crystal	symmetry	system	method	remark	result
tetragonal CuTiZr2	P4/mmm	+1% equibiaxial strain in (100)	SevenNet-0 (machine-learned potential)	without LO-TO splitting	highest-frequency Γ mode without LO–TO splitting 154 1/cm
trigonal CdPbSSe	P3m1	same cell size and shape as PbHgSSe	r2SCAN meta-GGA	-	mean nearest-neighbor separation 2.637 Å; ⟨dNN⟩ (Cd site, 4-fold coordination) 2.649 Å
trigonal TiZrHfBa3O9	P3m1	-	DFT (PBEsol)	-	volume 13.8 A^3/atom
cubic NiCr2	Fd-3m	-	RPA@r²SCAN	doubtful: it includes the strain energy of another functional's geometry	formation energy per atom 0.38 eV atom⁻¹
cubic Zn2PtHf	Fm-3m	-	DFT (PBEsol)	-	volume 15.1 A^3/atom
trigonal AlTiSi	P3212	-	rSCAN	-	volume 15.2 A^3/atom
trigonal GaInSTe	P-3m1	under biaxial strain of -1.5% in the (0001) plane, other dimensions fixed	rVV10	-	E(ε) − E(0) 3.415 meV per atom; average of the two in-plane principal stresses (tension taken as positive) -1.283 GPa
trigonal MgPb2S2Se	P-3m1	-	PET-OMAD-S (machine-learned potential)	-	GH 30.11 GPa; Hill Young's modulus EH 76.93 GPa; elastic modulus C11 86.18 GPa; elastic modulus C12 36.26 GPa; elastic modulus C13 44.01 GPa; elastic modulus C33 100.8 GPa
rhombohedral Zn5S3SeTe	R3m	-1.5% equibiaxial strain in (10-10)	HSE06 hybrid DFT	-	calculated energy gap 1.18 eV
tetragonal Al3CuFe2	P4/mmm	-0.75% [110] uniaxial strain	PET-OMat-S (machine-learned potential)	-	E(ε) − E(0) 0.519 meV per atom; uniaxial normal stress (compression negative) -1.780 GPa
tetragonal Al2MgGeN4	I-42m	-	TASK	doubtful	hole effective mass (harmonic mean over directions) 0.774 m₀
TiNi2Al	P4/mmm	-	optB86b-vdW	-	D(E) averaged from about 0.2 eV below to about 0.2 eV above EF 0.905 states/eV per atom; average band velocity magnitude at EF 3.116 10⁵ m/s